Simulation summary

Q: What does HISS give for lithium at the aluminum position in alpha-Al₂O₃ (spin state with total moment 2 μB for defect charge +2 and 1 μB for defect charge +1) (remark: this method missed its lab check)?
A: The transition level above valence band (+2/+1) is 0.75 eV and the transition level below conduction band (+2/+1) is 8.69 eV.

Task: estimate the r2SCAN meta-GGA result for an In atom (bonded to 6 O; to 7 O without the defect; 2.51 Å from the defect) at an O vacancy (charge +2; the missing O was bonded to 4 In; nearest metals In at 1.8 Å, In at 2.3 Å, In at 2.5 Å, In at 2.8 Å and Ga at 3.5 Å) in amorphous In-Ga oxide (In:Ga = 2:1) (remark: not checked against measurements; a learned potential made the glass; includes a lasting rearrangement of the glass; without the cell's charged background, about 0.2 eV higher per unit of positive charge; with the core hole its sign may differ).
Answer: initial-state In 1s binding-energy shift (relative to its element's mean in the defect-free film) -0.18 eV and initial-state In 1s binding-energy shift (relative to the same atom without the defect) -0.22 eV